Simulation summary

We ran HSE06 on r2SCAN geometries on an O atom (bonded to 1 In, 1 Ga and 1 Zn; 2.90 Å from the defect) at an O vacancy holding one H (charge +1; as H on metal; the missing O was bonded to 2 In, 1 Ga and 1 Zn; nearest metals Ga at 2.0 Å, In at 2.0 Å, In at 2.5 Å, Zn at 2.8 Å and Zn at 3.5 Å) in amorphous InGaZnO4 of low density (4.75 g/cm³) (remark: such values missed their lab check; a learned potential made the glass) and found that its ¹⁷O quadrupole coupling C_Q (eQV_zz/h) is 6.60 MHz.
We ran LAK on r2SCAN geometries on an O atom (bonded to 1 In and 2 Ga; 1.69 Å from the defect) at interstitial H (charge +1; as a hydroxyl; nearest metals Ga at 2.3 Å, Ga at 2.5 Å, Ga at 2.5 Å, In at 2.6 Å and Zn at 3.0 Å) in amorphous In-Ga-Zn-O (In:Ga:Zn = 2:2:1) (remark: such values missed their lab check; a learned potential made the glass) and found that its ¹⁷O quadrupole coupling C_Q (eQV_zz/h) is 3.88 MHz.